MgPd5 in Cmmm, +2.4% biaxial strain in the (001) plane, other dimensions held | HISS | near-Fermi-level density of states (DOS, window half-width ≈ 0.2 eV) 0.542 states/eV per atom | E(ε) − E(0) 15.06 meV atom⁻¹ | average in-plane normal stress (+ tensile, − compressive) 6.138 GPa
cubic HgCa3F8 in #221 | DFT (PBEsol) | bulk modulus B_0 90 GPa